According to BLYP, TaMoRuNi$_{5}$ (space group No. 25) (remark: doubtful: it includes the strain energy of another functional's geometry) has a ΔH$_{f}$ of -0.10 eV atom⁻¹. According to HSE06+D3(BJ), Zr2VS2Se4 (space group P3m1) (remark: doubtful: it includes the strain energy of another functional's geometry) has a ΔH$_{f}$ of -1.37 eV atom⁻¹. At the vdW-DF2 level, Cu$_{2}$ZnPbTe$_{4}$ (space group No. 39) (remark: doubtful: it includes the strain energy of another functional's geometry) shows a ΔH$_{f}$ of -0.15 eV atom⁻¹. According to DFT-LDA, MoIrCo (space group No. 11) (remark: doubtful: it includes the strain energy of another functional's geometry) has a ΔH$_{f}$ of -0.21 eV atom⁻¹.